With HSE06+SOC, we obtain for n-type conduction in half-Heusler ZnLiAs a thermoelectric power at 600 K and a carrier density of 1e+18 cm⁻³ of -516 μV K⁻¹, a thermoelectric power at 600 K and a carrier density of 1e+19 cm⁻³ of -323 μV K⁻¹ and a thermoelectric power at 600 K and a carrier density of 1e+20 cm⁻³ of -152 μV K⁻¹.